Bi on the W site in Nb$_3$WMo$_4$ [No. 123] (1 in 4) was studied in DFT-HSE06, where its electronic density of states near the Fermi level (within about 0.4 eV) equals 0.552 states/eV per atom.

Within HISS, Sr$_3$Ag$_9$Zn$_2$ [No. 71] is found to have an electronic density of states near the Fermi level (within about 0.4 eV) of 0.328 states/eV per atom.

Within DFT-PBEsol, RhPt [No. 141] is found to have an electronic density of states near the Fermi level (within about 0.4 eV) of 1.563 states/eV per atom.

P substituting for Se (next to 3 Cu and 1 Ti) in TiCu6GeSe8 [I-4m2] (1 in 16) was studied in DFT-r2SCAN, where its electronic density of states near the Fermi level (within about 0.4 eV) equals 0.558 states/eV per atom.

A neutral Pt-on-Hf antisite in Hf$_2$PtSi$_2$ [No. 127] (40-atom cell) was studied in DFT-PBEsol, where its electronic density of states near the Fermi level (within about 0.4 eV) equals 0.381 states/eV per atom.

TiTa5Al2C4 [P-3m1] was studied in DFT-HSE06, where its electronic density of states near the Fermi level (within about 0.4 eV) equals 0.189 states/eV per atom.

Bi on the Sn site in CdSn$_2$Te$_3$ [No. 139] (1 in 10) was studied in BEEF-vdW, where its electronic density of states near the Fermi level (within about 0.4 eV) equals 0.197 states/eV per atom.

Sc2Ir2O7 [Fd-3m] was studied in r²SCAN+rVV10, where its electronic density of states near the Fermi level (within about 0.4 eV) equals 0.475 states/eV per atom.

Within WC, Hf5AlSn2 [C2/c] is found to have an electronic density of states near the Fermi level (within about 0.4 eV) of 0.853 states/eV per atom.

Within DFT-PBEsol, S on the N site in InAl$_2$NAs$_2$ [No. 8] (1 in 6) is found to have an electronic density of states near the Fermi level (within about 0.4 eV) of 0.101 states/eV per atom.

Sn on the In site in SrMg$_5$In$_2$ [No. 71] (1 in 6) was studied in DFT-r2SCAN, where its electronic density of states near the Fermi level (within about 0.4 eV) equals 0.344 states/eV per atom.

lacunar spinel V$_4$GaSe$_8$ [No. 216] was studied in DFT-r2SCAN, where its electronic density of states near the Fermi level (within about 0.4 eV) equals 0.402 states/eV per atom, its spin polarization around the Fermi energy equals 20.04 % and its maximum spin magnetic moment on a single atom equals 1.359 μB.